Calculated properties

## Sr3AuSn3 (space group P-1, No. 2), neutral He at an interstitial site, simulation box of 28 atoms
r2SCAN meta-GGA results
density of electronic states g(E) within roughly 0.4 eV on either side of the Fermi level: 0.274 states/eV per atom

## Ba2Ir3O8 (space group C2/m, No. 12), F atom occupying an O lattice site (site 2 of 3), sublattice concentration 1/16
vdW-DF results
remark: doubtful: the average over energy may be far from the value at the Fermi level itself, and can even change the other way
density of electronic states g(E) within roughly 0.4 eV on either side of the Fermi level: 0.414 states/eV per atom

## Sc5ZrAu4 (space group P4/mmm)
DFT-LDA results
density of electronic states g(E) within roughly 0.4 eV on either side of the Fermi level: 1.009 states/eV per atom

## RuCu3Zn4 (space group P4/mmm, No. 123)
DFT (PBEsol) results
density of electronic states g(E) within roughly 0.4 eV on either side of the Fermi level: 0.375 states/eV per atom

## InAu7Ge2 (space group I4/mmm, No. 139)
HSE06 hybrid DFT results
remark: doubtful: it relaxed to a cell whose proportions differ from the given one's by over 8%
density of electronic states g(E) within roughly 0.4 eV on either side of the Fermi level: 0.256 states/eV per atom

## MgAgSn (space group I4/mmm, No. 139)
HSE06 hybrid DFT results
density of electronic states g(E) within roughly 0.4 eV on either side of the Fermi level: 0.321 states/eV per atom

## TaNb2Si2 (space group P4/mbm, No. 127), neutral missing Si atom, simulation box of 30 atoms
DFT-LDA results
density of electronic states g(E) within roughly 0.4 eV on either side of the Fermi level: 0.485 states/eV per atom

## Ca2MgAu (space group P4/mmm, No. 123)
r2SCAN meta-GGA results
density of electronic states g(E) within roughly 0.4 eV on either side of the Fermi level: 0.668 states/eV per atom